| compound | space group | case | theory | remark | result | lab value |
|---|---|---|---|---|---|---|
| cristobalite-type AlPO4 | I-4 | - | PBE | - | static dielectric constant 3.8 | AlPO4 (phase not stated): static permittivity = 3 (microwave dielectric ceramic) |
| Au4GdGe2 | P42/mmc, no. 131 | - | PBE+U | - | net magnetization 1.02 μ_B/atom | - |
| NbS3SeTi | P3m1, no. 156 | - | PBE+D3(BJ) | - | formation energy -1.15 eV per atom | - |
| CoIn3Lu2 | P63/mmc, no. 194 | spin-polarized, FM | PBE | - | net magnetization 0.00 μ_B/atom | - |
| Mo3Ta | Pm-3n, no. 223 | - | revPBE | - | cell volume per atom 16.8 Å³/atom | - |
| Pb7S4Se3 | R-3m, no. 166 | - | PET-OMat-S (machine-learned potential) | - | elastic stiffness constant C44 38.59 GPa | - |
| Cu2HgTe4Ti | I-42m, no. 121 | using the Cu2HgSiTe4 cell parameters | AM05 | doubtful: the gap is so narrow that the bands may be crossed or inverted | calculated lowest direct bandgap 0.291 eV | - |
| Cl2Mn | C2/m, no. 12 | - | rev-vdW-DF2 | - | mean distance between the chlorine site and the 3 closest atoms 2.524 Å | - |